bare Ir(111), ordered monolayer of the alkyne C10H18 (R-C≡CH → RCC* + ½ H2, R = octyl), 5.24 molecules per nm², 1 per cell
functional: rev-vdW-DF2
number of gauche bonds in the tails: 0 per cell
mean number of bonds to the surface: 4 per molecule
mean bond length from the molecule's C to the surface's Ir: 2.08 Å

uncoated RuAl(110) substrate, ordered monolayer of the carboxylic acid C12H22O2 (R-COOH → RCOO* + ½ H2, R = undec-10-enyl), molecules packed at 3.99 per nm², 1 to a cell
functional: rev-vdW-DF2
remark: r2SCAN+rVV10's magnetism here may be an artefact
number of gauche bonds in the tails: 0 per cell
mean number of bonds to the surface: 2 per molecule
bond length from the molecule's O to the surface's Al: 1.92 Å
bond length from the molecule's O to the surface's Ru: 2.13 Å

clean Ag(111), ordered monolayer of the carboxylic acid C12H25NO2 (R-COOH → RCOO* + ½ H2, R = 11-aminoundecyl), molecules packed at 5.56 per nm², 2 to a cell
functional: rev-vdW-DF2
number of gauche bonds in the tails: 0 per cell
mean number of bonds to the surface: 2.5 per molecule
mean bond length from the molecule's O to the surface's Ag: 2.33 Å

clean Ni(111), ordered monolayer of the amine C10H6F17N (R-NH2 → RNH2*, R = 1H,1H,2H,2H-perfluorodecyl), molecules packed at 3.21 per nm², 1 to a cell
functional: rev-vdW-DF2
number of gauche bonds in the tails: 0 per cell
mean number of bonds to the surface: 1 per molecule
bond length from the molecule's N to the surface's Ni: 2.03 Å

adsorbate-free rutile-type TiO₂(110), ordered monolayer of the thiol C6H5F9S (R-SH → RS* + H*, R = 1H,1H,2H,2H-perfluorohexyl, H* on a surface anion), molecules packed at 2.61 per nm², 1 to a cell
functional: rev-vdW-DF2
remark: sensitive to the slab's thickness
number of gauche bonds in the tails: 0 per cell
mean number of bonds to the surface: 1 per molecule
bond length from the molecule's S to the surface's Ti: 2.40 Å

clean Au(111), ordered monolayer of the thiol C6H5F9S (R-SH → RS* + ½ H2, R = 1H,1H,2H,2H-perfluorohexyl), molecules packed at 2.75 per nm², 1 to a cell
functional: rev-vdW-DF2
remark: without the metal adatoms that real thiolates bind; without the herringbone reconstruction
number of gauche bonds in the tails: 0 per cell
mean number of bonds to the surface: 2 per molecule
mean bond length from the molecule's S to the surface's Au: 2.47 Å